{"compound": "ScCoSi", "space_group": "P4/nmm", "method": "HSE", "computed E_gap [eV]": 0.00}
{"compound": "BaSr2CaO4", "space_group": "Cmmm", "system": "-1.6% biaxial strain in the (001) plane", "method": "GGA-PBEsol", "wavenumber of the lowest-lying optical phonon at the Brillouin zone centre (negative if imaginary) [cm⁻¹]": 84.01, "average high-frequency dielectric constant": 4.059, "directionally averaged long-wavelength refractive index": 2.015}
{"compound": "AlPS₂TeSe", "space_group": "P1", "system": "periodic 1/1 multilayer", "method": "RPA@r2SCAN", "E_form [eV/atom]": -0.53}
{"compound": "ZnO", "space_group": "I4cm", "system": "under biaxial strain of -3% in the (110) plane", "method": "DD-r2SCANH", "computed E_gap [eV]": 3.37, "expt.": "unstrained ZnO (P63mc): band gap = 3.2 eV (300 K)"}
{"compound": "PtRh2Cu", "space_group": "Cmmm", "method": "HSE", "computed E_gap [eV]": 0.00}
{"compound": "VPt₂", "space_group": "I4/mmm", "method": "GGA-PBEsol", "remark": "without LO-TO splitting", "ω_max(Γ) [cm⁻¹]": 190}
{"compound": "LuScSi", "space_group": "I4/mmm", "method": "GGA-PBEsol", "D(E) averaged from about 0.2 eV below to about 0.2 eV above EF [states/eV per atom]": 1.199, "shear modulus (VRH average) [GPa]": 52.39, "VRH-averaged elastic modulus E [GPa]": 129.3, "C11 [GPa]": 124.0, "C12 [GPa]": 55.55, "C13 [GPa]": 43.56}
{"compound": "Sb₂SSeTe", "space_group": "P2₁/m", "method": "r2SCAN+D3(BJ)", "E_form [eV/atom]": -0.23}
{"compound": "LaRhAs", "space_group": "I4₁md", "system": "under biaxial strain of -2.25% in the (001) plane", "method": "PET-OMat-S (machine-learned potential)", "wavenumber of the lowest-lying optical phonon at the Brillouin zone centre (negative if imaginary) [cm⁻¹]": 58.44}
{"compound": "Mg₂PbSiP₄", "space_group": "I-4", "method": "PET-OMat-S (machine-learned potential)", "shear modulus (VRH average) [GPa]": 28.60, "VRH-averaged elastic modulus E [GPa]": 73.76, "C11 [GPa]": 85.89, "C12 [GPa]": 44.50, "C13 [GPa]": 46.98, "C33 [GPa]": 77.05}
{"compound": "Ba2Ni3", "space_group": "P-3m1", "method": "GGA-PBEsol", "average volume per atom [A^3/atom]": 26.7}
{"compound": "Sr₂SnS₃Se", "space_group": "Ama2", "method": "r2SCAN+rVV10", "average volume per atom [A^3/atom]": 27.7}
{"compound": "MgPb2S2Se", "space_group": "I4/mmm", "method": "GGA-PBEsol", "remark": "doubtful", "average high-frequency dielectric constant": 12.77, "directionally averaged long-wavelength refractive index": 3.573}
{"compound": "Sn₅Ge₂Si₃", "space_group": "Imm2", "method": "PET-MAD-S 1.6 (machine-learned potential)", "shear modulus (VRH average) [GPa]": 28.13, "VRH-averaged elastic modulus E [GPa]": 72.07, "Poisson's ratio νH in the Hill approximation": 0.281, "calculated Vickers hardness (empirical relation) [GPa]": 4.247, "longitudinal sound speed in the polycrystalline material [km/s]": 4.336, "transverse acoustic velocity vT in polycrystalline form [km/s]": 2.393}
{"compound": "inverse perovskite Ti₃InN", "method": "GGA-PBEsol", "wavenumber of the lowest-lying optical phonon at the Brillouin zone centre (negative if imaginary) [cm⁻¹]": 170.8}
{"compound": "Pd3PtIn4", "space_group": "Pm", "method": "GGA-PBEsol", "remark": "without LO-TO splitting", "ω_max(Γ) [cm⁻¹]": 191}